First-principles data

| Compound | Case | Method | Remark | Largest change in C–H bond distance upon adsorption [Å] |
|---|---|---|---|---|
| Hf(MeCp)2Me(OMe) adsorbed on bare Mo(110) | 0.65 intact molecules per nm² | r²SCAN+rVV10 | partly dissociated, with a bond stretched by over 18%; at best metastable, as a reacted form is lower in r2SCAN+rVV10 | 0.070 |
| Ta(NMe2)5 adsorbed on bare Rh(111) | 1.01 intact molecules per nm² | r²SCAN+rVV10 | at best metastable, as a reacted form is lower in r2SCAN+rVV10 | 0.023 |
| Al(NMe2)3 adsorbed on bare C54-TiSi2(001) | 0.64 intact molecules per nm² | r²SCAN+rVV10 | the thin slab distorts; the surface is metastable, as it has a lower form | 0.019 |
| dicobalt hexacarbonyl tert-butylacetylene adsorbed on bare Co(0001) | coverage 0.68 per nm², intact | r²SCAN+rVV10 | - | 0.129 |
| SiMe3(NHSiMe3) adsorbed on bare RuO2(110) | 0.85 intact molecules per nm² | r²SCAN+rVV10 | the slab's magnetism is unchecked; the slab's magnetism is probably much exaggerated | 0.015 |
| tricarbonyl(2,3-dimethylbutadiene)ruthenium adsorbed on bare β-Mo2N(001) | coverage 0.69 per nm², intact | r²SCAN+rVV10 | partly dissociated, with a bond stretched by over 18%; the surface is metastable, as it has a lower form | 0.059 |